| compound | space group | theory | bulk over shear modulus | longitudinal sound speed [km/s] | transverse sound speed [km/s] | mean sound speed [km/s] | Debye temperature [K] | minimum lattice thermal conductivity [W/(m K)] |
|---|---|---|---|---|---|---|---|---|
| CH₇ClCuN₂O₆ | Pnma | r2SCAN+rVV10 | 2.09 | 3.91 | 2.11 | 2.36 | 331 | 1.0 |